trigonal IInTe (#156) was studied in a fit to the RPA's screening (on r2SCAN's bands), where its inverse screening radius equals 1.11 Å⁻¹.
Within a fit to the RPA's screening (on r2SCAN's bands), trigonal AcKPo$_2$ (#164) is found to have an inverse screening radius of 1.11 Å⁻¹.
orthorhombic Br$_2$CaINa (#63) was studied in a fit to the RPA's screening (on r2SCAN's bands), where its inverse screening radius equals 1.19 Å⁻¹.
Within a fit to the RPA's screening (on r2SCAN's bands), defect chalcopyrite CdAl2Te4 (I-4) is found to have an inverse screening radius of 1.14 Å⁻¹.
orthorhombic Cs$_2$S$_2$Te (#36) was studied in a fit to the RPA's screening (on r2SCAN's bands), where its inverse screening radius equals 1.16 Å⁻¹.
Within a fit to the RPA's screening (on r2SCAN's bands), triclinic Li$_2$O$_{13}$Si$_6$ (#2) is found to have an inverse screening radius of 1.33 Å⁻¹.
hexagonal Br$_3$NSn$_3$ (#174) was studied in a fit to the RPA's screening (on r2SCAN's bands), where its inverse screening radius equals 1.15 Å⁻¹.
Within a fit to the RPA's screening (on r2SCAN's bands), rhombohedral Ba$_4$GeO$_{12}$Ti$_3$ (#160) is found to have an inverse screening radius of 1.44 Å⁻¹.
trigonal I$_2$Mg$_9$Se$_8$ (#164) was studied in a fit to the RPA's screening (on r2SCAN's bands), where its inverse screening radius equals 1.21 Å⁻¹.
trigonal As$_2$CaCd$_2$ (#164) was studied in a fit to the RPA's screening (on r2SCAN's bands), where its inverse screening radius equals 1.22 Å⁻¹.
Within a fit to the RPA's screening (on r2SCAN's bands), tetragonal AlSe$_2$Tl (#140) is found to have an inverse screening radius of 1.18 Å⁻¹.
spinel magnesium indium selenide was studied in a fit to the RPA's screening (on r2SCAN's bands), where its inverse screening radius equals 1.20 Å⁻¹.
RbH (Cmcm) was studied in a fit to the RPA's screening (on r2SCAN's bands), where its inverse screening radius equals 1.16 Å⁻¹.
Within a fit to the RPA's screening (on r2SCAN's bands), tetragonal CdSe$_4$SnTl$_2$ (#121) is found to have an inverse screening radius of 1.19 Å⁻¹.
monoclinic O$_4$SbTa (#15) was studied in a fit to the RPA's screening (on r2SCAN's bands), where its inverse screening radius equals 1.34 Å⁻¹.
Within a fit to the RPA's screening (on r2SCAN's bands), monoclinic Cl$_2$InTl (#11) is found to have an inverse screening radius of 1.18 Å⁻¹.
monoclinic HgS$_3$Sr$_2$ (#12) was studied in a fit to the RPA's screening (on r2SCAN's bands), where its inverse screening radius equals 1.20 Å⁻¹.
Within a fit to the RPA's screening (on r2SCAN's bands), tetragonal As$_2$Ga$_4$PSb (#121) is found to have an inverse screening radius of 1.19 Å⁻¹.
Cs2AgSbCl6 double perovskite (Fm-3m) was studied in a fit to the RPA's screening (on r2SCAN's bands), where its inverse screening radius equals 1.19 Å⁻¹.
Within a fit to the RPA's screening (on r2SCAN's bands), rhombohedral Cl$_6$NbRb (#148) is found to have an inverse screening radius of 1.26 Å⁻¹.
orthorhombic As$_4$CdZn (#22) was studied in a fit to the RPA's screening (on r2SCAN's bands), where its inverse screening radius equals 1.22 Å⁻¹.
monoclinic BaCaCl$_8$ (#12) was studied in a fit to the RPA's screening (on r2SCAN's bands), where its inverse screening radius equals 1.24 Å⁻¹.
Within a fit to the RPA's screening (on r2SCAN's bands), Ruddlesden–Popper Cl$_2$Cs$_2$I$_2$Pb is found to have an inverse screening radius of 1.12 Å⁻¹.
Within a fit to the RPA's screening (on r2SCAN's bands), rock salt sodium bromide is found to have an inverse screening radius of 1.17 Å⁻¹.